Task: estimate the r²SCAN result for CaH<sub>4</sub>O<sub>2</sub>Br<sub>2</sub> in C2/m, monoclinic.
Answer: formation energy -1.53 eV per atom

Q: What does SCAN give for CoSc<sub>3</sub>N in Pm-3m, cubic (remark: doubtful)?
A: The formation energy is -0.94 eV per atom.

Task: estimate the r²SCAN result for Fr<sub>2</sub>K<sub>3</sub>I<sub>2</sub>Br<sub>3</sub> in C2/m, monoclinic.
Answer: formation energy -1.93 eV per atom

Q: What does PET-OMat-S (machine-learned potential) give for Eu2SeTe in Pmmn?
A: The formation energy is -1.87 eV per atom.